Calculated properties

| crystal | space group | system | method | remark | result |
|---|---|---|---|---|---|
| LaBi3Fe4O12 | Pm | - | r2SCAN+U | - | volume per atom 12.1 Å3/atom |
| UWSi | Pnma, #62 | - | r2SCAN | - | largest atomic magnetic moment 1.38 Bohr magnetons; μ_0M_s 0.36 T; Fermi-level spin polarization magnitude 8 %; E(lowest non-FM order) − E(FM) 8 meV per magnetic atom |
| Sm3Cu6Sn5 | Immm, #71 | (031) slab | r2SCAN | - | surface energy σ 0.97 J m-2 |
| L21 ScPd2Al | - | point defect V_Pd[0] | r2SCAN | - | change in total supercell magnetisation on introducing a vacancy 0.00 Bohr magnetons |
| SrTaRh2 | P4/mmm, #123 | - | r2SCAN | - | heat of formation -0.39 eV atom⁻¹ |
| α-GaTe | - | point defect Cu_i | r2SCAN+rVV10, against HSE06's band edges | - | donor ionization energy 0.66 eV; acceptor level position above Ev 1.31 eV; min(ET − EV, EC − ET) for the deepest defect level 0.66 eV |
| AgIrS2 | R-3m | (01-15) surface | r2SCAN | - | surface energy σ 0.85 J m-2 |
| ScCu4Ag | F-43m, #216 | (100) slab | r2SCAN | - | E_vac − EF 4.34 eV |
| double perovskite Ba2CaWO6 | Fm-3m, #225 | - | r2SCAN+U | - | ρ_calc 6.65 g/cc; E_compound − E_competing phases -69 meV atom⁻¹ |
| Ra4Ti3O10 | Fmm2, #42 | - | r2SCAN | - | volume per atom 15.1 Å3/atom |
| AlSb2Te2Cl4 | P-1, #2 | - | r2SCAN+rVV10 | - | modulus of rigidity 6 GPa; Young's modulus E 16 GPa |
| ScAg2Cd | Fm-3m | - | r2SCAN | - | bulk modulus B0 92 GPa |
| antifluorite Mg2Si | - | (111) slab | HSE06, as a correction to r2SCAN+rVV10 | - | HSE06 ionization potential of the most stable surface 3.34 eV; E_vac − EC (HSE06) 2.79 eV |
| Ti3Te2 | I4/mmm | - | vdW-DF3-opt2 | - | magnetization M 0.00 μ_B/atom |
| wurtsalt ZnZrN2 | - | (10-13) slab | r2SCAN+rVV10 | may be polar | surface energy σ 1.88 J m-2 |
| HgCd2Te3 | Cc, #9 | (010) slab | r2SCAN+rVV10 | - | electron affinity at the semilocal level 4.79 eV; semilocal IP 5.40 eV |
| Fe5Ga3Ge2 | P4/mmm, #123 | - | r2SCAN | - | largest atomic magnetic moment 2.82 Bohr magnetons; μ_0M_s 0.00 T; Fermi-level spin polarization magnitude 0.00 %; E(lowest non-FM order) − E(FM) -61 meV per magnetic atom |
| Zr8ON2 | C2/m, #12 | - | r2SCAN | - | elongation of the Wulff shape 1.02; flatness of the Wulff construction 1.066; fractional area of the dominant set of symmetry-equivalent faces on the Wulff polyhedron 15 %; ⟨γ⟩_Wulff 1.94 J m-2; formation energy of a 5 nm nanoparticle -1.034 eV atom⁻¹; sphericity of the equilibrium crystal shape 0.96 |
| Mg3MoO6 | R-3, #148 | - | HSE06 | - | calculated electronic band gap 3.83 eV |
| Ni3GaGe2 | P6/mmm, #191 | (10-10) slab, no spin | r2SCAN | - | surface energy σ 1.48 J m-2 |
| CsAu4Bi12 | Im-3 | - | r2SCAN+rVV10 | - | heat of formation -0.07 eV atom⁻¹ |
| Cu2CdSiTeS3 | Cm, #8 | - | r2SCAN | - | ρ_calc 4.83 g/cc; E_compound − E_competing phases 58 meV atom⁻¹; cohesive energy of the solid 3.58 eV atom⁻¹ |
| KV3O7 | C2/m, #12 | - | HSE06 | - | bulk modulus K at the HSE06 level 68 GPa; shear modulus calculated with the HSE06 hybrid functional 37 GPa; E (HSE06) 95 GPa |
| Sr14Sn3As12 | R3, #146 | (3-2-12) slab | r2SCAN | may be polar | surface energy σ 0.70 J m-2 |
| Sr2Ca2As2O | I4/mmm, #139 | (001) slab | r2SCAN+rVV10 | - | ionization potential 3.02 eV |
| LiSc(CN2)2 | Pbcn, #60 | (021) slab | r2SCAN+rVV10 | - | surface energy σ 0.76 J m-2 |
| FeB-type TiSi | - | dilute Pd solute | r2SCAN | - | heat of solution of palladium on the silicon sublattice 0.63 eV; ΔH_sol(Pd on Si site) at saturation 1.65 eV; volume change per Pd atom substituting for Si 6.3 Å3 |
| Sc2Au2Sn | P4/mbm, #127 | (100) slab | r2SCAN | - | surface energy σ 1.19 J m-2 |
| α-B2O3 | P3121, #152 | - | r2SCAN+rVV10 | - | magnetization M 0.00 μ_B/atom |
| CdZn4Te5 | I-4 | - | r2SCANh | - | calculated smallest direct gap 2.18 eV; ρ_calc 5.65 g/cc |
| Sm6NpO12 | R-3, #148 | - | a search for hops corrected in HSE06 (with a learned potential, which alone relaxed some or all structures) | - | copper interstitial migration energy along the most favorable pathway (HSE06) 1.435 eV |
| Cu2CdSiSeS3 | Pmn21, #31 | - | HSE06 | - | calculated electronic band gap 2.08 eV |